Computed values

compound; space group; system; theory; remark; result
monoclinic ordered GeS0.5Te0.25Se0.25; Pm, No. 6; -; PBE0; -; "theoretical widest DOS gap near the Fermi level E_F 1.678 eV; theoretical E_LUMO − E_HOMO 1.678 eV"
trigonal SiC (carborundum); P3m1, No. 156; neutral vacant C site (site 2 of 3), 24-atom cell, C-rich growth conditions; MACE-MPA-0+D3(BJ) (machine-learned potential); -; formation energy E_f 2.4 eV
TiGaSb; Fdd2; (100) surface, 6.6 Å film; SCAN; doubtful: it includes the strain energy of another functional's geometry; surface energy σ 1.4 J/m^2
orthorhombic Si2N2O (disilicon dinitride oxide); Cmc21, No. 36; neutral vacant N site, 30-atom supercell, referenced to the pure elements; PET-OMat-S (machine-learned potential); -; formation energy E_f 5.2 eV
tetragonal LiLaVO4; P4/nmm, No. 129; -; r2SCAN; -; net magnetization 0.1 μB per atom
2H-tungsten(IV) selenide; -; neutral vacant Se site, 24 atoms per supercell; PBE+D3(BJ); -; "mean radial displacement of the defect's first coordination shell (positive outward) -0.077 angstrom; largest host-atom relaxation distance 0.096 angstrom"
trigonal PtZnSn2; P-3m1, No. 164; (11-20)-oriented surface, 6.6 Å thick; PET-MAD-S 1.6 (machine-learned potential); -; surface energy σ 0.9 J/m^2
orthorhombic CoB (cobalt monoboride); Pnma, No. 62; (001)-oriented surface, 3.9 Å thick; PBEsol; -; work function φ 5.3 eV
orthorhombic GdCoNi4; Cmmm, No. 65; -; PET-OMat-S (machine-learned potential); -; enthalpy of formation -0.2 eV/atom
ScInAl2O6; P-3m1; -; PBEsol; -; "softest optical mode frequency at q = 0 (negative if unstable) 109.5 cm^-1; average high-frequency dielectric constant 4.027"
monoclinic Pd4SnPbGe2; Cc, No. 9; -; r2SCAN; -; mean density of states in a window of roughly ±0.4 eV centred on E_F 0.271 states/eV per atom
HfSnO4; P21/m; (001) surface, 13.6 Å film; PBEsol; doubtful: it includes the strain energy of another functional's geometry; surface energy σ 1.3 J/m^2